Relaxed structures from a DFT study of an As dangling bond (backed by one Al, one Ga and one In) near the interface of Al2O3 on As-terminated In0.5Ga0.5As(001)

They can include metastable forms and reference structures, such as a clean host or a free molecule. Learned potentials proposed many of the starting structures, and made any amorphous part.

A reaction's end (Al58As56Ga24H7In24NO81), relaxed in r2SCAN:
251
Lattice="11.849 0 0 0 11.7451 0 -0.5169 -0.4714 31.2563" pbc="T T T"
As 0.933 0.744 0.22
As 7.943 2.086 0.225
As 8.247 7.832 0.225
As 4.199 4.855 0.257
As 10.669 4.802 0.372
N 5.591 6.182 0.507
As 0.673 6.491 0.493
As 3.358 9.338 0.6
As 9.7 9.779 0.631
H 6.197 5.812 1.244
In 5.682 8.583 1.391
In 11.793 2.739 1.577
Ga 2.623 11.454 1.624
In 5.67 2.897 1.666
Ga 8.506 0.008 1.752
Ga 9.092 5.944 1.834
In 11.721 8.607 1.899
Ga 2.604 5.754 1.967
As 4.072 1.281 3.028
H 7.25 6.88 3.023
As 10.062 1.384 3.121
As 7.362 4.38 3.105
H 7.007 7.582 3.136
As 7.185 10.139 3.114
As 1.4 4.105 3.305
As 4.106 7.241 3.264
As 1.377 10.141 3.345
As 10.152 7.296 3.53
Ga 8.66 2.8 4.594
In 5.646 11.62 4.616
Ga 2.811 2.703 4.69
In 5.647 5.685 4.72
In 11.553 11.617 4.688
In 11.704 5.629 4.795
Ga 2.743 8.641 4.751
Ga 8.618 8.773 4.751
As 1.389 1.283 6.148
As 7.283 1.334 6.082
As 4.119 4.173 6.195
As 9.985 4.223 6.163
As 1.4 7.172 6.221
As 7.258 7.216 6.158
As 4.109 10.151 6.167
As 10.003 10.175 6.215
Ga 8.635 -0.097 7.615
In 11.64 2.773 7.608
Ga 2.758 5.69 7.633
Ga 8.638 5.75 7.607
In 11.615 8.65 7.65
Ga 2.741 11.581 7.642
In 5.738 2.749 7.66
In 5.698 8.685 7.656
As 4.115 1.293 9.122
As 10.03 1.322 9.077
As 1.373 4.254 9.089
As 7.3 4.281 9.102
As 4.107 7.166 9.082
As 9.999 7.191 9.109
As 1.38 10.119 9.11
As 7.303 10.172 9.102
Ga 2.749 2.794 10.545
Ga 8.695 2.813 10.526
Ga 2.739 8.608 10.55
In 5.726 -0.145 10.623
In 11.626 -0.141 10.558
In 5.676 5.724 10.588
In 11.593 5.697 10.56
Ga 8.657 8.701 10.573
As 1.357 1.372 12.002
As 7.342 1.401 12.026
As 1.337 7.161 12.014
As 7.273 7.218 12.021
As 4.148 10.037 12.003
As 4.096 4.232 12.067
As 10.046 4.197 12.059
As 10.05 10.156 12.051
Ga 2.764 -0.167 13.31
Ga 8.632 5.706 13.409
Ga 8.737 -0.023 13.485
Ga 2.648 5.665 13.49
In -0.212 8.651 13.515
In -0.19 2.784 13.61
In 5.772 2.837 13.563
In 5.721 8.632 13.61
As 4.115 1.24 14.789
As 1.401 10.245 14.828
As 3.978 7.105 14.947
As 9.945 7.136 14.874
As 7.39 10.269 14.891
As 1.367 4.242 15.146
As 7.297 4.416 15.06
As 10.105 1.332 15.15
Ga 8.76 8.778 16.314
Ga 2.826 8.855 16.282
In 5.603 -0.206 16.37
Ga 2.763 2.515 16.411
Ga 8.68 2.925 16.463
In 11.507 5.786 16.48
In -0.113 -0.236 16.628
In 5.501 5.715 16.584
As 0.73 7.973 17.508
As 6.562 7.974 17.505
H 8.405 0.32 17.727
As 2.106 0.579 17.787
As 7.301 1.361 17.762
As 4.549 3.502 17.756
As 10.614 9.459 17.933
As 4.647 9.601 17.869
As 9.971 4.514 18.237
H 1.049 7.675 18.96
Al 3 3.977 19.427
O 9.608 -0.216 19.73
O 1.4 4.691 19.736
Al -0.173 3.774 19.848
O 6.875 5.913 19.812
Al 6.917 7.866 19.894
O -0.003 1.988 19.955
Al 8.629 5.727 19.959
Al 1.571 1.084 20.075
Al 7.468 1.766 20.183
O 6.942 9.642 20.167
O 4.527 0.388 20.297
O 8.769 7.504 20.386
Al 10.404 1.077 20.489
O 9.135 2.359 20.512
O 3.819 5.19 20.541
Al 8.335 10.692 20.501
O 2.739 2.527 20.647
Al 5.629 10.851 20.604
Al 4.504 2.004 20.732
O 6.108 2.828 20.693
O 7.132 0.19 20.946
Al 5.473 5.771 20.864
Al 2.129 5.87 21.023
O 5.457 7.54 21.074
O 1.143 -0.088 21.278
O 2.637 7.546 21.389
O 11.145 3.893 21.577
O 8.739 4.981 21.59
O 0.387 6.417 21.582
Al 9.85 8.267 21.639
O -0.301 8.92 21.827
O 9.133 9.892 21.863
Al 9.338 3.349 22.006
Al 4.146 8.346 21.991
O 4.737 10.064 21.995
O 10.501 0.765 22.269
Al 6.183 3.356 22.447
O 6.239 5.157 22.395
Al 1.084 7.88 22.37
Al 0.657 10.428 22.358
O 4.419 2.684 22.478
O 1.99 4.79 22.483
O 7.798 2.576 22.635
Al 0.189 5.015 22.613
Al 2.715 3.221 22.715
Al 7.926 5.926 22.905
O 9.295 7.184 22.969
O 1.942 9.424 23.014
Al 9.742 10.874 23.2
Al 11.416 1.872 23.324
O 1.244 2.447 23.289
Al 4.8 11.002 23.559
O 5.896 0.768 23.733
O 10.105 3.027 23.666
O 4.111 7.743 23.698
O 11.415 10.749 23.805
O 8.476 0.04 23.995
Al 7.479 1.499 24
O 3.537 0.54 24.098
O 1.242 7.321 24.068
O 7.1 7.088 24.213
O 6.116 3.175 24.298
O -0.396 5.192 24.301
O 6.141 10.024 24.347
Al 4.64 1.964 24.416
O 8.315 4.878 24.368
Al 2.593 8.591 24.538
O 9.068 9.455 24.515
O 3.228 3.318 24.597
Al 8.825 7.733 24.607
Al 5.403 7.21 24.767
O 3.776 9.993 24.829
Al 9.962 4.326 24.89
Al 7.722 10.461 24.939
O -0.025 1.42 25
Al 6.683 4.648 25.091
Al 1.535 2.408 25.191
O 5.123 5.504 25.251
Al 0.827 6.103 25.299
Al -0.127 -0.268 25.383
Al 3.028 -0.276 25.654
O 7.905 1.686 25.79
Al 3.612 4.632 25.789
O 2.487 5.917 25.92
O 9.599 6.965 25.929
O 1.363 10.76 25.914
Al 5.327 9.869 25.971
O 4.948 1.983 26.243
O 0.989 3.7 26.224
O 2.465 1.321 26.271
O 5.336 8.11 26.304
O 2.252 8.459 26.294
O 9.865 3.477 26.434
O 10.323 0.054 26.465
Al 9.535 1.684 26.584
O 7.116 10.273 26.574
Al 6.562 2.344 26.748
O 6.82 4.111 26.74
O 0.316 6.726 26.884
O 4.419 11.124 26.866
Al 10.598 7.561 27.224
O 11.157 9.263 27.234
Al 1.146 9.571 27.313
O 3.532 3.87 27.434
Al 2.155 7.007 27.444
Al 3.513 2.049 27.522
Al 1.101 3.66 27.961
Al 5.208 7.637 28.039
Al 10.634 10.832 27.97
O 3.834 6.544 28.232
Al 7.708 10.02 28.233
Al 9.697 3.721 28.289
Al 6.767 4.869 28.33
O 8.442 8.466 28.308
O 9.387 1.944 28.355
O 6.908 2.03 28.41
O 6.584 6.602 28.448
O 0.474 11.143 28.357
O 1.864 2.146 28.61
O 1.773 8.458 28.629
Al 4.758 11.226 28.633
O 11.359 4.114 28.668
O 8.475 4.935 28.741
O 1.694 5.285 28.692
O 9.058 11.122 28.7
O 10.374 6.769 28.819
O 4.698 9.171 28.779
O 4.465 1.353 28.888
Al 3.6 4.91 28.956
O 6.556 11.169 28.992
Al 8.482 6.885 29.099
Al 8.007 0.81 29.194
O 5.437 4.116 29.215
O 2.982 11.056 29.175
Al 1.557 0.471 29.34
Al -0.068 5.738 29.343
Al 3.045 9.291 29.567
Al 5.687 2.364 29.691
H 9.651 9.538 30.476
H 5.657 5.685 30.929

A reaction's end (Al58As56Ga24H7In24NO81), relaxed in HSE06:
251
Lattice="11.849 0 0 0 11.7451 0 -0.5169 -0.4714 31.2563" pbc="T T T"
As 4.159 4.506 0.046
As 0.987 0.642 0.244
H 5.158 5.617 0.349
As 8.214 7.647 0.307
As 8.067 1.56 0.433
H 7.818 3.826 0.395
As 10.715 4.685 0.429
As 0.718 6.332 0.484
As 3.542 9.27 0.575
As 9.753 9.52 0.706
In 5.85 8.625 1.543
In 11.809 2.585 1.625
Ga 2.706 11.346 1.612
In 5.913 2.503 1.725
Ga 2.682 5.492 1.859
Ga 9.116 5.811 1.936
In -0.023 8.424 1.914
Ga 8.68 11.452 1.887
As 4.141 1.136 3.083
As 7.439 4.234 3.117
As 4.24 7.029 3.112
As 10.172 1.199 3.218
As 1.456 3.964 3.312
As 1.471 10 3.321
As 7.296 9.977 3.29
As 10.229 7.173 3.567
Ga 8.759 2.683 4.619
Ga 2.902 2.602 4.718
In 5.77 5.578 4.658
Ga 2.881 8.482 4.661
In 5.718 11.509 4.698
In 11.692 11.468 4.747
In -0.058 5.506 4.813
Ga 8.699 8.595 4.835
As 7.368 1.236 6.118
As 1.494 1.17 6.184
As 4.231 4.099 6.177
As 10.085 4.101 6.19
As 1.513 7.066 6.186
As 7.319 7.066 6.187
As 4.177 9.996 6.169
As 10.098 10.045 6.246
In -0.12 2.654 7.632
Ga 2.85 5.589 7.626
Ga 8.722 5.621 7.632
Ga 8.723 11.537 7.634
In 5.811 2.659 7.67
In -0.124 8.53 7.65
In 5.774 8.565 7.672
Ga 2.828 11.455 7.664
As 4.196 1.195 9.129
As 10.104 1.225 9.098
As 1.448 4.165 9.089
As 7.362 4.181 9.126
As 4.174 7.069 9.101
As 10.086 7.09 9.109
As 1.447 10.015 9.132
As 7.368 10.07 9.107
Ga 2.818 2.704 10.55
Ga 8.76 2.719 10.546
In 5.741 5.634 10.604
In 11.667 5.601 10.569
Ga 2.809 8.518 10.574
Ga 8.732 8.608 10.575
In -0.155 11.51 10.573
In 5.801 11.508 10.631
As 1.407 1.299 12.009
As 7.391 1.32 12.043
As 1.389 7.078 12.03
As 7.325 7.145 12.025
As 4.212 9.965 12.019
As 10.106 4.122 12.07
As 4.153 4.151 12.077
As 10.104 10.079 12.061
Ga 2.82 11.515 13.32
Ga 8.681 5.636 13.414
Ga 8.79 -0.094 13.5
Ga 2.701 5.586 13.506
In -0.161 8.58 13.518
In -0.14 2.711 13.622
In 5.82 2.763 13.573
In 5.778 8.56 13.621
As 4.151 1.192 14.809
As 1.435 10.19 14.826
As 9.986 7.084 14.874
As 7.423 10.211 14.904
As 4.027 7.045 14.955
As 7.323 4.362 15.064
As 10.144 1.281 15.166
As 1.395 4.183 15.163
Ga 8.799 8.726 16.316
Ga 2.86 8.805 16.273
Ga 2.782 2.459 16.433
In 5.637 11.491 16.374
Ga 8.71 2.889 16.475
In 11.536 5.744 16.483
In 5.539 5.666 16.603
In -0.071 11.46 16.625
As 0.75 7.935 17.497
As 6.576 7.948 17.505
H 8.425 0.295 17.749
As 2.131 0.519 17.808
As 7.316 1.33 17.765
As 4.556 3.466 17.791
As 10.651 9.421 17.921
As 4.664 9.561 17.854
As 9.961 4.519 18.237
H 1.071 7.639 18.948
Al 2.987 4.004 19.432
O 9.606 -0.207 19.726
O 1.389 4.715 19.73
Al -0.181 3.789 19.85
O 6.862 5.95 19.833
O -0.017 2.003 19.942
Al 6.9 7.898 19.903
Al 8.616 5.763 19.96
Al 1.551 1.091 20.077
Al 7.463 1.776 20.184
O 6.925 9.676 20.167
O 4.541 0.416 20.288
O 8.755 7.538 20.395
Al 10.394 1.088 20.488
O 9.125 2.372 20.513
O 3.806 5.231 20.53
Al 8.327 10.719 20.501
O 2.723 2.544 20.636
Al 5.633 10.89 20.638
Al 4.501 2.04 20.694
O 6.115 2.846 20.682
Al 5.456 5.811 20.876
O 7.133 0.212 20.965
Al 2.115 5.907 21.018
O 5.438 7.577 21.088
O 1.099 -0.062 21.29
O 2.621 7.586 21.388
O 11.135 3.917 21.569
O 8.738 5.009 21.583
O 0.38 6.446 21.572
Al 9.816 8.308 21.658
O -0.335 8.943 21.838
O 9.109 9.934 21.875
Al 9.321 3.369 22
Al 4.123 8.392 21.997
O 4.72 10.111 22.014
O 10.482 0.781 22.265
O 4.41 2.725 22.444
Al 6.171 3.372 22.431
O 6.232 5.18 22.395
Al 1.064 7.913 22.364
Al 0.602 10.458 22.37
O 1.982 4.822 22.466
O 7.786 2.6 22.646
Al 0.182 5.041 22.6
Al 2.707 3.249 22.683
Al 7.922 5.946 22.895
O 9.238 7.236 22.982
O 1.904 9.465 23.01
Al 9.692 10.914 23.226
Al 11.413 1.892 23.295
O 1.227 2.498 23.258
O 10.1 3.039 23.643
Al 4.765 11.059 23.581
O 4.076 7.801 23.702
O 5.866 0.819 23.772
O 11.366 10.775 23.827
O 8.451 0.108 24.04
Al 7.437 1.565 24.047
O 3.516 0.608 24.108
O 1.213 7.36 24.057
O 7.052 7.071 24.241
O 6.1 3.218 24.278
O 8.322 4.906 24.343
O 11.41 5.246 24.275
Al 4.622 2.029 24.445
O 6.096 10.088 24.37
Al 2.551 8.645 24.536
O 8.994 9.504 24.5
O 3.207 3.37 24.565
Al 8.758 7.781 24.621
Al 5.351 7.245 24.773
O 3.729 10.059 24.845
Al 9.955 4.323 24.858
O -0.014 1.451 24.961
Al 6.66 4.712 25.032
Al 7.674 10.523 24.957
Al 1.511 2.468 25.158
O 5.078 5.535 25.256
Al 0.788 6.146 25.288
Al -0.158 -0.21 25.39
Al 2.994 -0.196 25.658
Al 3.542 4.687 25.757
O 7.825 1.708 25.866
O 2.452 6 25.899
O 1.335 10.846 25.935
O 9.512 7.088 25.985
Al 5.281 9.935 25.991
O 0.928 3.784 26.15
O 2.447 1.409 26.259
O 4.92 2.135 26.283
O 5.28 8.173 26.279
O 2.183 8.537 26.281
O 9.836 3.496 26.41
O 10.311 0.139 26.485
Al 9.464 1.724 26.624
O 7.083 10.288 26.589
O 6.881 4.186 26.671
Al 6.531 2.443 26.848
O 0.27 6.804 26.857
O 4.402 11.242 26.855
Al 10.578 7.644 27.231
O 11.127 9.346 27.255
Al 1.113 9.658 27.325
O 3.301 3.939 27.399
Al 2.113 7.1 27.427
Al 3.458 2.136 27.538
Al 1.133 3.755 27.892
Al 5.179 7.734 28.013
Al 10.607 10.914 27.995
Al 9.686 3.797 28.246
Al 6.744 5.041 28.185
O 3.792 6.665 28.193
Al 7.679 10.12 28.25
O 9.32 2.038 28.377
O 6.61 6.757 28.368
O 8.436 8.596 28.449
O 0.45 11.214 28.373
Al 4.745 -0.336 28.623
O 1.798 2.199 28.597
O 6.863 2.22 28.555
O 11.353 4.188 28.607
O 1.778 8.573 28.629
O 8.448 5.025 28.694
O 1.648 5.428 28.653
O 4.718 9.276 28.734
O 9.027 11.224 28.707
O 10.358 6.844 28.832
O 6.53 -0.429 28.935
O 4.46 1.529 28.909
O 5.293 4.366 28.895
Al 3.551 5.028 28.882
Al 8.458 6.971 29.098
Al 7.925 0.887 29.242
O 3 11.161 29.189
Al 1.538 0.538 29.349
Al -0.085 5.79 29.312
Al 3.089 9.382 29.545
Al 5.571 2.753 29.72
H 7.716 4.167 30.332
H 9.534 9.399 30.532
N 6.894 3.842 30.847
H 6.417 4.666 31.198

A reaction's end (Al58As56Ga24H7In24NO81), relaxed in HSE06:
251
Lattice="11.849 0 0 0 11.7451 0 -0.5169 -0.4714 31.2563" pbc="T T T"
As 0.928 0.739 0.218
As 7.948 2.091 0.223
As 8.242 7.832 0.238
As 4.217 4.861 0.253
As 10.678 4.804 0.364
N 5.594 6.181 0.501
As 0.666 6.492 0.488
As 3.354 9.328 0.604
As 9.692 9.77 0.637
H 6.202 5.822 1.239
In 5.684 8.594 1.389
In 11.799 2.741 1.569
Ga 2.631 11.46 1.616
In 5.672 2.902 1.662
Ga 8.506 0.009 1.751
Ga 9.093 5.941 1.828
In 11.72 8.608 1.89
Ga 2.608 5.761 1.953
As 4.082 1.285 3.024
H 7.258 6.883 3.033
As 10.068 1.389 3.112
As 7.362 4.384 3.095
H 7.034 7.595 3.145
As 7.182 10.139 3.111
As 1.398 4.113 3.293
As 4.117 7.246 3.251
As 1.377 10.143 3.332
As 10.158 7.296 3.521
Ga 8.665 2.807 4.588
In 5.65 11.623 4.614
Ga 2.812 2.709 4.683
In 5.65 5.693 4.711
Ga 2.747 8.645 4.741
Ga 8.621 8.774 4.745
In 11.557 11.62 4.677
In 11.708 5.635 4.788
As 1.386 1.288 6.14
As 7.284 1.34 6.077
As 4.126 4.181 6.186
As 9.995 4.229 6.158
As 1.4 7.178 6.214
As 7.257 7.218 6.152
As 4.114 10.156 6.162
As 10.011 10.181 6.206
Ga 8.639 -0.091 7.611
In 11.643 2.778 7.603
Ga 2.762 5.696 7.628
Ga 8.643 5.756 7.605
In 5.701 8.691 7.649
In 11.619 8.657 7.643
Ga 2.742 11.588 7.639
In 5.74 2.757 7.653
As 4.122 1.302 9.117
As 10.037 1.329 9.074
As 1.371 4.26 9.085
As 7.298 4.286 9.098
As 4.114 7.174 9.079
As 10.007 7.199 9.105
As 1.377 10.126 9.107
As 7.302 10.177 9.096
Ga 2.752 2.803 10.544
Ga 8.695 2.819 10.524
Ga 2.742 8.617 10.548
In 5.729 -0.138 10.615
In 11.628 -0.134 10.557
In 5.678 5.731 10.584
In 11.597 5.705 10.557
Ga 8.661 8.708 10.572
As 1.354 1.38 12.001
As 7.339 1.405 12.026
As 1.336 7.169 12.013
As 7.27 7.225 12.019
As 4.156 10.047 12
As 4.103 4.241 12.067
As 10.051 4.207 12.055
As 10.055 10.164 12.052
Ga 2.769 -0.155 13.309
Ga 8.631 5.712 13.408
Ga 8.737 -0.018 13.487
Ga 2.651 5.675 13.492
In -0.21 8.658 13.515
In -0.191 2.793 13.607
In 5.773 2.842 13.562
In 5.722 8.64 13.607
As 4.118 1.252 14.795
As 1.405 10.251 14.825
As 3.985 7.12 14.949
As 9.949 7.143 14.873
As 7.38 10.275 14.894
As 10.109 1.343 15.149
As 1.359 4.254 15.145
As 7.292 4.421 15.061
Ga 8.761 8.786 16.307
Ga 2.827 8.867 16.288
In 5.602 -0.194 16.373
Ga 2.758 2.532 16.412
Ga 8.683 2.936 16.468
In 11.504 5.798 16.482
In -0.102 -0.223 16.613
In 5.498 5.723 16.581
As 0.717 7.99 17.497
As 6.555 7.981 17.505
H 8.412 0.327 17.726
As 2.116 0.578 17.781
As 7.305 1.365 17.762
As 4.557 3.506 17.754
As 10.618 9.48 17.911
As 4.661 9.608 17.867
As 9.981 4.515 18.241
H 1.032 7.691 18.948
Al 3.007 3.966 19.438
O 9.599 -0.213 19.735
O 1.409 4.679 19.747
O 6.879 5.916 19.82
Al -0.166 3.765 19.858
Al 6.915 7.863 19.897
O -0.005 1.979 19.958
Al 8.633 5.729 19.967
Al 1.566 1.068 20.075
Al 7.468 1.757 20.186
O 6.942 9.636 20.177
O 4.523 0.373 20.306
O 8.773 7.503 20.389
Al 10.4 1.073 20.496
O 9.133 2.356 20.516
O 3.825 5.182 20.549
Al 8.331 10.691 20.504
Al 5.626 10.841 20.609
Al 4.505 1.985 20.747
O 2.747 2.514 20.656
O 6.104 2.811 20.7
O 7.124 0.182 20.943
Al 5.477 5.767 20.869
Al 2.137 5.857 21.035
O 5.456 7.532 21.08
O 1.124 -0.105 21.273
O 2.639 7.537 21.396
O 11.151 3.883 21.584
O 8.745 4.976 21.594
O 0.399 6.4 21.591
Al 9.837 8.266 21.649
O -0.31 8.9 21.835
O 9.135 9.896 21.865
Al 9.339 3.343 22.01
Al 4.145 8.339 21.997
O 4.736 10.056 22.002
O 10.499 0.764 22.274
O 6.245 5.145 22.396
Al 1.085 7.867 22.373
Al 0.641 10.414 22.356
O 4.423 2.672 22.486
Al 6.185 3.344 22.451
O 2 4.779 22.489
O 7.799 2.568 22.639
Al 0.202 4.999 22.622
Al 2.721 3.209 22.715
Al 7.927 5.91 22.91
O 9.269 7.186 22.972
O 1.929 9.414 23.012
Al 9.733 10.87 23.21
Al 11.421 1.869 23.319
O 1.247 2.447 23.288
Al 4.796 10.996 23.567
O 5.896 0.762 23.745
O 10.11 3.021 23.664
O 4.107 7.742 23.703
O 11.406 10.743 23.808
O 8.469 0.036 24.005
Al 7.476 1.498 24.007
O 3.542 0.533 24.104
O 1.244 7.312 24.069
O 7.088 7.056 24.236
O 6.121 3.17 24.302
O -0.391 5.184 24.308
Al 4.641 1.958 24.423
O 8.321 4.87 24.371
O 6.129 10.018 24.355
Al 2.585 8.588 24.536
O 9.045 9.449 24.508
O 3.229 3.309 24.597
Al 8.809 7.727 24.613
Al 5.389 7.198 24.776
O 3.768 9.988 24.832
Al 9.966 4.312 24.889
Al 7.708 10.458 24.94
O -0.011 1.412 24.987
Al 6.679 4.656 25.084
Al 1.543 2.401 25.188
O 5.107 5.493 25.249
Al 0.825 6.107 25.305
Al -0.124 -0.267 25.381
Al 3.028 -0.28 25.657
O 7.904 1.686 25.794
Al 3.598 4.621 25.793
O 2.481 5.913 25.927
O 9.6 6.984 25.931
O 1.361 10.76 25.918
Al 5.319 9.859 25.976
O 4.946 1.988 26.246
O 1.002 3.688 26.225
O 2.47 1.316 26.27
O 5.325 8.101 26.309
O 2.235 8.456 26.287
O 9.865 3.47 26.435
O 10.335 0.068 26.469
Al 9.527 1.685 26.593
O 7.108 10.26 26.575
Al 6.56 2.356 26.74
O 6.818 4.121 26.734
O 0.314 6.725 26.892
O 4.417 11.118 26.865
Al 10.597 7.565 27.228
O 11.154 9.267 27.24
Al 1.141 9.57 27.314
O 3.525 3.866 27.439
Al 2.154 7.012 27.442
Al 3.511 2.046 27.522
Al 1.109 3.655 27.96
Al 5.202 7.633 28.044
Al 10.638 10.838 27.97
O 3.827 6.543 28.237
Al 7.706 10.02 28.231
Al 9.696 3.723 28.292
Al 6.766 4.87 28.328
O 8.433 8.468 28.325
O 9.381 1.948 28.359
O 6.907 2.032 28.401
O 0.476 11.137 28.361
O 6.578 6.601 28.454
O 1.866 2.139 28.609
O 1.781 8.464 28.622
Al 4.76 11.227 28.629
O 11.36 4.111 28.658
O 8.472 4.936 28.737
O 1.693 5.274 28.7
O 9.056 11.126 28.688
O 10.369 6.767 28.816
O 4.7 9.168 28.781
O 4.467 1.35 28.885
Al 3.594 4.908 28.955
O 6.557 11.171 28.988
Al 8.478 6.887 29.104
Al 8 0.81 29.187
O 5.439 4.113 29.21
O 2.99 11.056 29.181
Al 1.561 0.466 29.341
Al -0.072 5.732 29.334
Al 3.049 9.292 29.568
Al 5.689 2.363 29.679
H 9.626 9.539 30.48
H 5.658 5.694 30.925
